Simulation summary

Compound; Space group; Case; experiment; Theory; Result
orthorhombic F3 P1 S1; Pnma, No. 62; -; -; r2SCAN+D3; density 2.15 g/cm3
monoclinic Co2 Mn1 N1; C2, No. 5; -; -; r2SCAN; "density 7.63 g/cm3; energy relative to the most stable decomposition products 269 meV/atom; cohesive energy 4.39 eV/atom; N(EF) 0.59 per eV per atom"
orthorhombic B5 Ir2 Mo2 Pt1; Imm2, No. 44; -; -; r2SCAN; "density 12.77 g/cm3; energy relative to the most stable decomposition products 17 meV/atom; cohesive energy 6.59 eV/atom; N(EF) 0.41 per eV per atom"
monoclinic B1 Be2 F2 Na1 O3; C2, No. 5; -; -; r2SCAN+rVV10; "density 2.51 g/cm3; energy relative to the most stable decomposition products 4 meV/atom; cohesive energy 5.85 eV/atom"
monoclinic Na1 O3 Rb1 Ti1; C2/c, No. 15; -; -; r2SCAN+rVV10; "density 3.86 g/cm3; energy relative to the most stable decomposition products -20 meV/atom; cohesive energy 5.28 eV/atom"
hexagonal B5 Be1 Gd1 Ta2; P6_3/mmc, No. 194; -; -; r2SCAN; "density 10.45 g/cm3; energy relative to the most stable decomposition products 11 meV/atom; cohesive energy 6.81 eV/atom; N(EF) 0.12 per eV per atom"
tetragonal Cs1 Mn1 Te2; I-4m2, No. 119; -; -; PBE; "density 4.85 g/cm3; energy relative to the most stable decomposition products 140 meV/atom; cohesive energy 2.83 eV/atom; N(EF) 0.49 per eV per atom"
CsCoO2; Fmmm; -; -; r2SCAN+U; "density 4.28 g/cm3; energy relative to the most stable decomposition products 33 meV/atom"
cubic Au2 Y1 Zn1; Fm-3m, No. 225; -; -; r2SCAN; "density 11.68 g/cm3; cohesive energy 3.76 eV/atom; N(EF) 0.47 per eV per atom"
HgHfF6; P-6; -; -; r2SCAN; "density 7.88 g/cm3; energy relative to the most stable decomposition products 35 meV/atom; cohesive energy 4.63 eV/atom"
VF3; R-3c; -; density 3.363 g/cm³ (292 K); r2SCAN+U; density 3.56 g/cm3
rhombohedral C1 Fe1 N2; R-3m, No. 166; -; -; PBE; "density 3.88 g/cm3; energy relative to the most stable decomposition products 297 meV/atom; cohesive energy 5.60 eV/atom; N(EF) 0.44 per eV per atom"
tetragonal Au8 Sc1; I4/mmm, No. 139; -; -; r2SCAN; "density 16.81 g/cm3; cohesive energy 3.76 eV/atom; N(EF) 0.40 per eV per atom"
CsB3O5; Cc; -; CsB3O5 (P212121): density 3.357 g/cm³ (single crystal, calculated from X-ray cell); r2SCAN; "density 3.35 g/cm3; energy relative to the most stable decomposition products -19 meV/atom; cohesive energy 6.31 eV/atom"
cubic Co2 Cr1 Ge1; Fm-3m, No. 225; -; -; PBE; "density 8.53 g/cm3; energy relative to the most stable decomposition products 1 meV/atom; cohesive energy 4.58 eV/atom; N(EF) 0.62 per eV per atom"
orthorhombic Hg1 K2 Te2; Ibam, No. 72; -; -; PBE; "density 4.41 g/cm3; energy relative to the most stable decomposition products -33 meV/atom; cohesive energy 2.11 eV/atom"
cubic Be4 N4 Si1; P-43m, No. 215; -; -; PBE; "density 3.00 g/cm3; energy relative to the most stable decomposition products 121 meV/atom; cohesive energy 5.51 eV/atom"
BaBiF6; C222; -; -; r2SCAN+rVV10; "density 6.10 g/cm3; cohesive energy 4.31 eV/atom"
monoclinic Br4 Co1 K2; P2_1/m, No. 11; -; -; r2SCAN; "density 3.25 g/cm3; energy relative to the most stable decomposition products -19 meV/atom; cohesive energy 3.11 eV/atom"
triclinic Ag2 Ba2 O12 W3; P1, No. 1; -; -; r2SCAN; "density 6.00 g/cm3; cohesive energy 5.82 eV/atom"
orthorhombic Ni1 O6 Pd1 Pt2; Immm, No. 71; -; -; r2SCAN+U; "density 9.82 g/cm3; energy relative to the most stable decomposition products 47 meV/atom"
orthorhombic Ba1 Co2 Se3; Cmcm, No. 63; -; -; r2SCAN+rVV10; "density 5.60 g/cm3; energy relative to the most stable decomposition products 56 meV/atom; cohesive energy 4.33 eV/atom"
tetragonal Cu2 Mn1 Zn1; P4/mmm, No. 123; -; -; r2SCAN; "density 8.00 g/cm3; cohesive energy 3.19 eV/atom; N(EF) 0.31 per eV per atom"
monoclinic Ni1 O6 Po1 Sr2; P2_1/c, No. 14; -; -; r2SCAN+U; "density 6.77 g/cm3; energy relative to the most stable decomposition products -13 meV/atom"
tetragonal K4 O4 Pb1; I-42m, No. 121; -; -; r2SCAN; "density 3.92 g/cm3; energy relative to the most stable decomposition products 110 meV/atom; cohesive energy 3.25 eV/atom"
hexagonal Ni3 Pt2 Th1; P6/mmm, No. 191; -; -; r2SCAN; "density 14.17 g/cm3; energy relative to the most stable decomposition products 11 meV/atom; cohesive energy 5.88 eV/atom; N(EF) 0.78 per eV per atom"
rhombohedral Fe4 Mo2 O13; R-3, No. 148; -; -; r2SCAN; "density 4.20 g/cm3; energy relative to the most stable decomposition products 61 meV/atom; cohesive energy 5.22 eV/atom; N(EF) 0.10 per eV per atom"
orthorhombic Ag2 Ge1 Te4 Tl2; Fmm2, No. 42; -; -; r2SCAN+rVV10; "density 7.53 g/cm3; energy relative to the most stable decomposition products -2 meV/atom; cohesive energy 2.99 eV/atom"
orthorhombic Al1 Cs1 F5 K1; Pmmm, No. 47; -; -; r2SCAN; "density 3.34 g/cm3; energy relative to the most stable decomposition products 16 meV/atom; cohesive energy 4.71 eV/atom"
Tl3Ag5Se4; Pm; no spin; -; PBE; "density 7.51 g/cm3; cohesive energy 2.62 eV/atom"
NaSiBO4; I-4; no spin; -; r2SCAN; "density 2.79 g/cm3; cohesive energy 6.05 eV/atom"
orthorhombic Br3 Pb1 Rb1; Cmcm, No. 63; -; -; r2SCAN+rVV10; "density 5.00 g/cm3; energy relative to the most stable decomposition products 8 meV/atom; cohesive energy 3.13 eV/atom"